We ran r2SCAN+rVV10 on initially bare α-MoO3(010), after adsorbing 10.8 HF per nm² (1.29 nm² cell) (remark: a rebuilt layer, which a real surface needn't reach; the slab may be too thin) and found that its modification-induced vacuum level shift, measured against the potential deep inside the slab is -0.68 eV. We ran rev-vdW-DF2//r2SCAN+rVV10 on Ge(100)-(2×1), with one H on each dimer atom, after replacing 6.3 H per nm² by Br (1.28 nm² cell) (remark: r2SCAN+rVV10 missed its lab check on level shifts) and found that its modification-induced vacuum level shift, measured against the potential deep inside the slab is 1.13 eV. When monolayer-H-terminated 4H-SiC(000-1), one H per surface C atom, after adsorbing 2.0 HF per nm² (cell area 0.98 nm²) is calculated with rev-vdW-DF2//r2SCAN+rVV10 (remark: a rebuilt layer, which a real surface needn't reach; on the hexagonally stacked one of this polytype's two terraces; r2SCAN+rVV10 missed its lab check on level shifts), the modification-induced vacuum level shift, measured against the potential deep inside the slab is 0.98 eV. When a reorganized amorphous InGaZnO<sub>4</sub> surface with OH termination after HCl adsorption to a coverage of 5.2 nm⁻² (cell area 1.16 nm²) is calculated with rev-vdW-DF2//r2SCAN+rVV10 (remark: a rebuilt layer, which a real surface needn't reach; one patch of a glass that a learned potential made), the modification-induced vacuum level shift, measured against the potential deep inside the slab is 1.09 eV.